Calculated properties

| compound | symmetry | system | functional | remark | a_iso(²⁷Al) [MHz] | b(²⁷Al) = (A∥ − A_iso)/2 [MHz] |
|---|---|---|---|---|---|---|
| wurtzite aluminium nitride | P6_3mc | Hf-Mg pair (Hf_Al–Mg_Al), charge +1, spin 1/2, about Cs symmetry, nucleus: Al with 4 N at 1.87 to 1.91 Å, 1.91 Å from the atom with the most spin, mean of 2 alike | DD-PBE0 on HSE06 geometries | the isotropic part lacks core polarization | -26.0 | 1.04 |
| alpha-aluminum(III) oxide | - | C-Y pair (C_Al–Y_Al), charge +2, spin 1/2, about C1 symmetry, nucleus: Al with 5 O at 1.80 to 1.95 Å, 1.85 Å from the atom with the most spin | HSE06 | the isotropic part lacks core polarization | -16.9 | 0.92 |